Calculated properties

We ran r²SCAN+rVV10 on LiBeBr3 (space group P42/mnm) (remark: without LO-TO splitting) and found that its top optical phonon is 547 cm⁻¹.
When MgAl2Se2S2 (space group R-3m) is calculated with r²SCAN+rVV10, the lowest optical vibration at Γ is 43 cm⁻¹, the highest vibration at Γ, with the longitudinal shift is 584 cm⁻¹ and the least principal static permittivity is 5.92.
We ran DFT-r2SCAN on In6MoO12 (space group R-3) and found that its energy of formation is -1.9 eV per atom.
We ran r²SCAN+rVV10 on Ra3SiO (space group Pnma) and found that its net moment is 0.0 μB per atom.
We ran Boltzmann equation in PET-MAD, on a structure that the potential relaxed and DFT didn't on NaAuO2 (space group C2/m) (temperature: 300) and found that its share of the lattice thermal conductivity that is tunnelling between modes at 300 K by the Boltzmann equation in a learned potential is 1 %, its share of the heat-carrying phonons' scattering that is by four-phonon collisions at 300 K by the Boltzmann equation in a learned potential is 12 % and its free path beyond which half of the heat is carried at 300 K by the Boltzmann equation in a learned potential is 36.1 nm.
When Ca4Tl3F2 (space group I4/mmm) is calculated with r²SCAN+rVV10, the net moment is 0.0 μB per atom.
We ran DFT-r2SCAN on ZnGa2O4 (space group I-42d) and found that its hole mass in the heaviest direction is 5.62 mₑ, its holes' distance to the next band at their edge is 0.00 eV, its electrons' least distance to the next band, among the states near their edge is 3.63 eV and its holes' least distance to the next band, among the states near their edge is 0.00 eV.
We ran r²SCAN's bands with HSE06's correction to the gap (without spin-orbit coupling) on In2HfCl6 (space group Fm-3m) (temperature: 600, doping: 21) and found that its theoretical band gap of the bands used, negative for an overlap is 4.11 eV.
We ran DFT-HSE06 on LiTlTe (space group Pnma) and found that its theoretical least direct gap is 1.87 eV and its theoretical band gap with spin-orbit coupling is 1.16 eV.
We ran DFT-r2SCAN on InCrS3 (space group R3c) (remark: the magnetic order is undecided) and found that its largest atomic moment is 2.78 μB, its magnetisation is 0.36 T and its lead of parallel spins over the best other order is 0.7 meV per magnetic atom.
When CaIn5N2 (space group P-3m1) is calculated with r²SCAN+rVV10, the density is 6.68 g/cm³, the energy above competing phases is 36 meV/atom, the cohesive energy is 3.49 eV/atom and the states at Fermi level is 0.22 per eV per atom.
When ScTiNi2P2 (space group P21/m) is calculated with r²SCAN, from the Fermi surface, the mean plasma frequency is 1.83 eV.
When LiSGaF (LiSrGaF6) (space group P-31c) is calculated with r²SCAN+rVV10, the density is 3.95 g/cm³, the energy above competing phases is 0 meV/atom and the cohesive energy is 4.80 eV/atom.
We ran DFT-HSE06 on Mg3Co(CN)3 (space group P63/m) and found that its theoretical band gap is 1.0 eV.
We ran DFT-r2SCAN on Pd2B (space group Pnnm) and found that its spin polarisation of the current, negative for the minority spin is 0.0 %, its lowest plasma frequency of any direction is 4.23 eV, its highest plasma frequency of any direction is 7.06 eV, its resistivity times mean free path is 12.0 10⁻¹⁶ Ω m², its resistivity times mean free path, along the best axis is 7.8 10⁻¹⁶ Ω m² and its resistivity times mean free path, along the worst axis is 22.3 10⁻¹⁶ Ω m².
We ran r²SCAN+rVV10, harmonic on BaAg2S2 (space group P-3m1) (element: Ba) and found that its frequency of the lowest optical phonon at the zone's centre by r2SCAN with dispersion forces (negative if imaginary) is 54 cm⁻¹, its highest phonon at Γ without the LO shift by r2SCAN is 261 cm⁻¹, its lowest phonon among the waves that double the cell (negative if imaginary) by r2SCAN is 22 cm⁻¹, its most imaginary phonon (negative, or 0 if there is none) by r2SCAN is 0 cm⁻¹, its top of the phonon spectrum by r2SCAN is 272 cm⁻¹ and its mean phonon frequency by r2SCAN is 129 cm⁻¹.
When Cd2AlSbSe2 (space group Imm2) is calculated with DFT-HSE06, the energy of formation is -0.6 eV per atom.
When ScTeCl (space group C2/m) is calculated with r²SCAN, of the electrons alone, at long wavelengths, the birefringence is 0.693 and the refractive index is 2.615.
We ran r²SCAN+rVV10 on Pb4CdTe5 (space group I4) and found that its energy of formation is -0.5 eV per atom.
When K2BeVF6 (space group Fm-3m) (element: Be) is calculated with PBEsol, harmonic, the lowest optical phonon at Γ (negative if imaginary) by PBEsol is 121 cm⁻¹, the highest phonon at Γ without the LO shift by PBEsol is 528 cm⁻¹, the lowest phonon among the waves that double the cell (negative if imaginary) by PBEsol is 91 cm⁻¹, the most imaginary phonon (negative, or 0 if there is none) by PBEsol is 0 cm⁻¹, the top of the phonon spectrum by PBEsol is 547 cm⁻¹ and the mean phonon frequency by PBEsol is 255 cm⁻¹.
When TaO(PO4) (space group Pna21) (start: r²SCAN) is calculated with G0W0@r²SCAN, the least direct gap by G0W0 from r2SCAN is 5.50 eV and the excess of the least direct gap over the band gap by G0W0 from r2SCAN is 0.02 eV.
When KCaICl2 (space group Cmcm) is calculated with r²SCAN+rVV10, the net moment is 0.0 μB per atom.
We ran G0W0@r²SCAN, before the exciton on Cs2Nb3TcO12 (space group R3m) and found that its theoretical band gap by G0W0, before the exciton is 2.88 eV.
We ran an optimally tuned hybrid (PBE-based) on zinc-blende GaN (space group F-43m) and found that its tuned share of exact exchange at short range is 21.3 % and its spread of the Wannier function that it's tuned on is 1.75 Å².